Calculated properties

At the r2SCAN meta-GGA level, Sc2MgGa2 [P4/mbm] shows a real dielectric function ε1(633 nm) of -5.7 and an ε″(633 nm) of 17.

According to r2SCAN meta-GGA, Sc4AuAlC2 [P-6m2] has a real dielectric function ε1(633 nm) of 7.6 and an ε″(633 nm) of 18.

At the r2SCAN meta-GGA level, Ba2Pd4ZnGa3 [P-4m2] shows a real dielectric function ε1(633 nm) of -8.2 and an ε″(633 nm) of 11.

At the r2SCAN meta-GGA level, Ba4Ir3Ag [Pm] shows a real dielectric function ε1(633 nm) of 5.7 and an ε″(633 nm) of 15.

At the r2SCAN meta-GGA level, La2Au4GaSi3 [P-4m2] shows a real dielectric function ε1(633 nm) of 4.2 and an ε″(633 nm) of 18.

At the r2SCAN meta-GGA level, Sr2PdPtN2 [Pmmm] shows a real dielectric function ε1(633 nm) of 1.3 and an ε″(633 nm) of 3.3.

At the r2SCAN meta-GGA level, Sr2Cu4AuAs3 [P-4m2] shows a real dielectric function ε1(633 nm) of 0.17 and an ε″(633 nm) of 17.

According to r2SCAN meta-GGA, Pd2Te [Pnma] has a real dielectric function ε1(633 nm) of -4.8 and an ε″(633 nm) of 13.